| compound | symmetry | theory | result | lab value |
|---|---|---|---|---|
| tetragonal Mg3NiO4 | No. 139 | r2SCAN+U+rVV10 | ρ_calc 4.43 g/cm3; decomposition energy (negative if stable) -4 meV atom⁻¹ | - |
| La2Co3Al9 | Cmcm | r2SCAN meta-GGA | ρ_calc 4.99 g/cm3; decomposition energy (negative if stable) 65 meV atom⁻¹; cohesive energy per atom 4.33 eV per atom; total DOS at the Fermi energy 0.30 per eV per atom | - |
| trigonal Sc2MoOs3 | No. 164 | r2SCAN+rVV10 | ρ_calc 13.36 g/cm3; cohesive energy per atom 7.03 eV per atom; total DOS at the Fermi energy 0.196 per eV per atom | - |
| rhombohedral Co2Pd3 | No. 166 | r2SCAN meta-GGA | ρ_calc 10.76 g/cm3; decomposition energy (negative if stable) 74 meV atom⁻¹; cohesive energy per atom 4.30 eV per atom; total DOS at the Fermi energy 0.97 per eV per atom | - |
| orthorhombic EuZnIn | No. 62 | r2SCAN meta-GGA | ρ_calc 7.38 g/cm3; decomposition energy (negative if stable) -5 meV atom⁻¹; cohesive energy per atom 2.51 eV per atom; total DOS at the Fermi energy 0.81 per eV per atom | - |
| tetragonal Mn4Si7 | No. 116 | r2SCAN+rVV10 | ρ_calc 5.42 g/cm3; decomposition energy (negative if stable) 18 meV atom⁻¹; cohesive energy per atom 4.60 eV per atom | density 5.186 g/cm³ (tetragonal Mn4Si7 type) |
| hexagonal Ti2VC3 | No. 194 | DFT (PBEsol) | ρ_calc 5.34 g/cm3; decomposition energy (negative if stable) 40 meV atom⁻¹; total DOS at the Fermi energy 0.55 per eV per atom | - |
| ZnN2O2F4 | C2/m | r2SCAN+rVV10 | ρ_calc 3.20 g/cm3; decomposition energy (negative if stable) 3 meV atom⁻¹; cohesive energy per atom 3.49 eV per atom | - |